Computed values

Formula	Symmetry	Method	Result
Ti-Ir-Ga compound TiIr3Ga2	P4/mmm	DFT-r2SCAN	N_3d(E_F) of Ti in states/(eV·Ti atom) 0.77; N_5d(E_F) of Ir in states/(eV·Ir atom) 0.23; N_4s(E_F) of Ga in states/(eV·Ga atom) 0.017; N_4p(E_F) of Ga in states/(eV·Ga atom) 0.076
uranium rhenium carbide U2Re2C3	C2/m	DFT-r2SCAN	N_6d(E_F) of U in states/(eV·U atom) 0.16; N_5f(E_F) of U in states/(eV·U atom) 0.98; N_5d(E_F) of Re in states/(eV·Re atom) 0.38; N_2p(E_F) of C in states/(eV·C atom) 0.079
Er5Ru19P12	P-62m	DFT-r2SCAN	N_5d(E_F) of Er in states/(eV·Er atom) 0.34; N_4d(E_F) of Ru in states/(eV·Ru atom) 0.56; N_3p(E_F) of P in states/(eV·P atom) 0.12
Ba-Mg compound BaMg5	F-43m	DFT-r2SCAN	N_5d(E_F) of Ba in states/(eV·Ba atom) 1.26
lanthanum nickel copper silicide La2NiCu3Si4	P-4m2	DFT-r2SCAN	N_5d(E_F) of La in states/(eV·La atom) 0.50; N_4f(E_F) of La in states/(eV·La atom) 0.079; N_3d(E_F) of Ni in states/(eV·Ni atom) 0.57; N_3d(E_F) of Cu in states/(eV·Cu atom) 0.11; N_3p(E_F) of Si in states/(eV·Si atom) 0.29
Ca4GeSb	P4/mmm	DFT-r2SCAN	N_3d(E_F) of Ca in states/(eV·Ca atom) 0.55; N_4s(E_F) of Ge in states/(eV·Ge atom) 0.008; N_4p(E_F) of Ge in states/(eV·Ge atom) 0.070; N_5s(E_F) of Sb in states/(eV·Sb atom) 0.006; N_5p(E_F) of Sb in states/(eV·Sb atom) 0.021
Cs2Sn2Sb2Te	C2/m	r2SCAN+rVV10	N_5s(E_F) of Sn in states/(eV·Sn atom) 0.14; N_5p(E_F) of Sn in states/(eV·Sn atom) 0.12; N_5s(E_F) of Sb in states/(eV·Sb atom) 0.007; N_5p(E_F) of Sb in states/(eV·Sb atom) 0.52; N_5s(E_F) of Te in states/(eV·Te atom) 0.031; N_5p(E_F) of Te in states/(eV·Te atom) 0.049
ruthenium aluminum silicide Ru5Al4Si	P4/mmm	DFT-r2SCAN	N_4d(E_F) of Ru in states/(eV·Ru atom) 1.11; N_3p(E_F) of Al in states/(eV·Al atom) 0.15; N_3p(E_F) of Si in states/(eV·Si atom) 0.11
Ba-Mg-Pd compound BaMg11Pd	C2/m	DFT-r2SCAN	N_5d(E_F) of Ba in states/(eV·Ba atom) 1.57; N_4d(E_F) of Pd in states/(eV·Pd atom) 0.17
ordered Mo3Ge0.5Si0.5	Pm-3	DFT-r2SCAN	N_4d(E_F) of Mo in states/(eV·Mo atom) 0.53; N_4s(E_F) of Ge in states/(eV·Ge atom) 0.009; N_4p(E_F) of Ge in states/(eV·Ge atom) 0.11; N_3p(E_F) of Si in states/(eV·Si atom) 0.10
Cr2Ir3B5	Imm2	DFT-r2SCAN	N_3d(E_F) of Cr in states/(eV·Cr atom) 0.68; N_5d(E_F) of Ir in states/(eV·Ir atom) 0.38; N_2p(E_F) of B in states/(eV·B atom) 0.085
americium ruthenium oxide Am5Ru2O12	C2/m	DFT-r2SCAN	N_6d(E_F) of Am in states/(eV·Am atom) 0.042; N_5f(E_F) of Am in states/(eV·Am atom) 1.31; N_4d(E_F) of Ru in states/(eV·Ru atom) 0.57; N_2p(E_F) of O in states/(eV·O atom) 0.15
GeNb3O6	P63/mcm	DFT-r2SCAN	N_4s(E_F) of Ge in states/(eV·Ge atom) 0.003; N_4p(E_F) of Ge in states/(eV·Ge atom) 0.031; N_4d(E_F) of Nb in states/(eV·Nb atom) 0.67; N_2p(E_F) of O in states/(eV·O atom) 0.075
La2CuZn	P4/mmm	DFT-r2SCAN	N_5d(E_F) of La in states/(eV·La atom) 1.56; N_4f(E_F) of La in states/(eV·La atom) 0.13; N_3d(E_F) of Cu in states/(eV·Cu atom) 0.23; N_3d(E_F) of Zn in states/(eV·Zn atom) 0.025
La2CuZnO6	R-3	DFT-r2SCAN	N_5d(E_F) of La in states/(eV·La atom) 0.007; N_4f(E_F) of La in states/(eV·La atom) 0.005; N_3d(E_F) of Cu in states/(eV·Cu atom) 0.29; N_3d(E_F) of Zn in states/(eV·Zn atom) 0.067; N_2p(E_F) of O in states/(eV·O atom) 0.16
La6GeAs2Se3	C2/m	r2SCAN+rVV10	N_5d(E_F) of La in states/(eV·La atom) 0.49; N_4f(E_F) of La in states/(eV·La atom) 0.076; N_4s(E_F) of Ge in states/(eV·Ge atom) 0.001; N_4p(E_F) of Ge in states/(eV·Ge atom) 0.14; N_4s(E_F) of As in states/(eV·As atom) 0.001; N_4p(E_F) of As in states/(eV·As atom) 0.062
La-Pt-Au-In compound La3Pt2AuIn3	P-62m	DFT-r2SCAN	N_5d(E_F) of La in states/(eV·La atom) 0.59; N_4f(E_F) of La in states/(eV·La atom) 0.085; N_5d(E_F) of Pt in states/(eV·Pt atom) 0.15; N_5d(E_F) of Au in states/(eV·Au atom) 0.075; N_5s(E_F) of In in states/(eV·In atom) 0.029; N_5p(E_F) of In in states/(eV·In atom) 0.58
La3Mg3Pd2Pt	P-62m	DFT-r2SCAN	N_5d(E_F) of La in states/(eV·La atom) 1.25; N_4f(E_F) of La in states/(eV·La atom) 0.15; N_4d(E_F) of Pd in states/(eV·Pd atom) 0.12; N_5d(E_F) of Pt in states/(eV·Pt atom) 0.22
cerium platinum aluminum silicide CePt2AlSi	P4/nmm	DFT-r2SCAN	N_5d(E_F) of Ce in states/(eV·Ce atom) 0.68; N_4f(E_F) of Ce in states/(eV·Ce atom) 0.93; N_5d(E_F) of Pt in states/(eV·Pt atom) 0.31; N_3p(E_F) of Al in states/(eV·Al atom) 0.42; N_3p(E_F) of Si in states/(eV·Si atom) 0.40
Ir5CuGa4	P4/mmm	DFT-r2SCAN	N_5d(E_F) of Ir in states/(eV·Ir atom) 0.33; N_3d(E_F) of Cu in states/(eV·Cu atom) 0.31; N_4s(E_F) of Ga in states/(eV·Ga atom) 0.040; N_4p(E_F) of Ga in states/(eV·Ga atom) 0.067
terbium cobalt germanide TbCo6Ge6	P6/mmm	DFT-r2SCAN	N_5d(E_F) of Tb in states/(eV·Tb atom) 0.17; N_3d(E_F) of Co in states/(eV·Co atom) 0.36; N_4s(E_F) of Ge in states/(eV·Ge atom) 0.009; N_4p(E_F) of Ge in states/(eV·Ge atom) 0.095
Zn-In compound ZnIn3	P4/mmm	DFT-r2SCAN	N_3d(E_F) of Zn in states/(eV·Zn atom) 0.007; N_5s(E_F) of In in states/(eV·In atom) 0.12; N_5p(E_F) of In in states/(eV·In atom) 0.29
zirconium nickel germanide Zr3NiGe3	C2/m	DFT-r2SCAN	N_4d(E_F) of Zr in states/(eV·Zr atom) 0.76; N_3d(E_F) of Ni in states/(eV·Ni atom) 0.51; N_4s(E_F) of Ge in states/(eV·Ge atom) 0.008; N_4p(E_F) of Ge in states/(eV·Ge atom) 0.097
Sc-Ag-Ga-Al compound Sc4AgGa2Al	R-3m	DFT-r2SCAN	N_3d(E_F) of Sc in states/(eV·Sc atom) 1.06; N_4d(E_F) of Ag in states/(eV·Ag atom) 0.17; N_4s(E_F) of Ga in states/(eV·Ga atom) 0.020; N_4p(E_F) of Ga in states/(eV·Ga atom) 0.21; N_3p(E_F) of Al in states/(eV·Al atom) 0.36
Ca4Ag5Si3	Cm	DFT-r2SCAN	N_3d(E_F) of Ca in states/(eV·Ca atom) 0.37; N_4d(E_F) of Ag in states/(eV·Ag atom) 0.038; N_3p(E_F) of Si in states/(eV·Si atom) 0.33
strontium iridium nitride SrIrN	P42/mmc	DFT-r2SCAN	N_4d(E_F) of Sr in states/(eV·Sr atom) 0.12; N_5d(E_F) of Ir in states/(eV·Ir atom) 0.42; N_2p(E_F) of N in states/(eV·N atom) 0.19
yttrium zirconium germanide YZrGe4	Amm2	DFT-r2SCAN	N_4d(E_F) of Y in states/(eV·Y atom) 0.39; N_4d(E_F) of Zr in states/(eV·Zr atom) 0.38; N_4s(E_F) of Ge in states/(eV·Ge atom) 0.014; N_4p(E_F) of Ge in states/(eV·Ge atom) 0.18
Ba-Rh-Pd-Ga compound BaRhPd2Ga4	R-3m	DFT-r2SCAN	N_5d(E_F) of Ba in states/(eV·Ba atom) 0.42; N_4d(E_F) of Rh in states/(eV·Rh atom) 0.58; N_4d(E_F) of Pd in states/(eV·Pd atom) 0.27; N_4s(E_F) of Ga in states/(eV·Ga atom) 0.078; N_4p(E_F) of Ga in states/(eV·Ga atom) 0.36
Ti-W-Cr compound TiW2Cr	F-43m	DFT-r2SCAN	N_3d(E_F) of Ti in states/(eV·Ti atom) 0.87; N_5d(E_F) of W in states/(eV·W atom) 0.48; N_3d(E_F) of Cr in states/(eV·Cr atom) 1.16
Sc-Rh-Cu compound Sc5Rh4Cu	P4/mmm	DFT-r2SCAN	N_3d(E_F) of Sc in states/(eV·Sc atom) 0.33; N_4d(E_F) of Rh in states/(eV·Rh atom) 0.18; N_3d(E_F) of Cu in states/(eV·Cu atom) 0.12
Y3BC3	Cmcm	DFT-r2SCAN	N_4d(E_F) of Y in states/(eV·Y atom) 0.13; N_2p(E_F) of B in states/(eV·B atom) 0.007; N_2p(E_F) of C in states/(eV·C atom) 0.079
W-Cr-Ga compound WCr4Ga	F-43m	DFT-r2SCAN	N_5d(E_F) of W in states/(eV·W atom) 0.28; N_3d(E_F) of Cr in states/(eV·Cr atom) 0.66; N_4s(E_F) of Ga in states/(eV·Ga atom) 0.020; N_4p(E_F) of Ga in states/(eV·Ga atom) 0.085